Crystal, Symmetry, Method, εs, measured
Ba2MoO5, "P1, no. 1", r²SCAN, 9.9, -
KClO3, Pnma, r²SCAN, 4.6, KClO3 (P21/m): static permittivity 5.1 (293 K)
CaCrTi(PO4)3, "R3c, no. 161", r2SCAN+U and HSE06, 10.2, -
barbosalite (Fe3(PO4)2(OH)2), -, r2SCAN+U and HSE06, 9.8, -